- In2AlGaSe6 (P1), on the lattice of In2AlGaS6: GGA-PBEsol reciprocal of the direction-averaged inverse hole effective mass 0.276 m0
- InLi₂Pb (Fm-3m): GGA-PBE density ρ 6.602 g/cc, avg. NN distance r_NN 3.016 Å, lattice parameter a 6.966 Å, mean bond length between the In site and its 8 nearest neighbours 3.016 Å
- ordered Ba₀.₅Ca₀.₅TiO₃ (Cm), fixed BaSrTi₂O₆ cell: HSE calculated electronic band gap 3.66 eV
- WMoSe4 (P-6m2), +1% biaxial strain in the (0001) plane: PET-OMat-S+D3(BJ) (machine-learned potential) mean atomic volume 20.2 Å^3/atom
- PbSe₂Zn (R-3m), -3.6% (0001) biaxial strain: r²SCAN (remark: doubtful) N(E) within ~0.2 eV of E_F 0.043 states/eV per atom
- HgZn2SeTe2 (I-4m2): LDA (remark: doubtful: the gap is so narrow that the bands may be inverted) effective mass of electrons 0.03 m0
- AlIn₂N₂Sb (P3m1): revPBE+D3(BJ) E_form -0.28 eV/atom
- Ag₂CoCrF₇ (Imma): PBE+U maximum site-projected spin moment 2.940 Bohr magnetons
- AlLa₂O₆Sc (P4/mmm): r²SCAN calculated electronic band gap 3.39 eV
- AgAl (R-3m): GGA-PBEsol (remark: doubtful) avg. Fermi velocity v_F 9.412 10⁵ m/s
- WMo3Te8 (Imm2): rev-vdW-DF2 E_form -0.21 eV/atom
- Ga₆PSbSe₄ (C2/m): PBE+D3(BJ) (remark: doubtful: it includes the strain energy of another functional's geometry) E_form -0.32 eV/atom
- ordered BaFe₂S₁.₅Se₁.₅ (Amm2): r²SCAN (remark: doubtful: it includes the strain energy of another functional's geometry) E_form -0.84 eV/atom
- FePd₃Zr₂ (R-3m): EAM (force field) lowest optical phonon frequency at Γ (imaginary shown as negative) 48.82 1/cm
- Ag₂In₂S₅Zn (P3m1): LDA (remark: doubtful: it includes the strain energy of another functional's geometry) E_form -0.35 eV/atom
- CNbTa (P3m1): PET-OMAD-S (machine-learned potential) compression modulus 210 GPa
- AsSbSeTe2, sheet: MACE-MPA-0 (machine-learned potential) (remark: without LO-TO splitting) highest optical phonon frequency at Γ 199 1/cm
- O₅SnW (Amm2): GGA-PBEsol d_max from O to its first coordination shell 2.066 Å
- Ge₄SiSn (P3m1): GFN1-xTB (tight binding) compression modulus 67 GPa
- Ba₂GaS₅Y (Cmc2₁), biaxially strained by -1.5% in the (010) plane, cell otherwise fixed: MACE-MPA-0+D3(BJ) (machine-learned potential) energy relative to the unstrained structure 4.248 meV per atom, ⟨σ_∥⟩ (tension positive) -1.796 GPa
- Na (Im-3m): TPSS calculated electronic band gap 0.00 eV [lab value: band gap = 0 eV (bcc, a metal, no gap)]
- ordered CdSe₀.₅Te₀.₅ (R3m), -1% (0001) biaxial strain: PBE+D3(BJ) lowest optical phonon frequency at Γ (imaginary shown as negative) 27.80 1/cm
- Al₂LaLuO₆ (Imm2), -1% (100) biaxial strain: GGA-PBEsol mean atomic volume 10.3 Å^3/atom
- coesite (silicon(IV) oxide) (C2/c), +0.75% (001) biaxial strain: GGA-PBEsol energy relative to the unstrained structure 0.590 meV per atom, ⟨σ_∥⟩ (tension positive) 1.467 GPa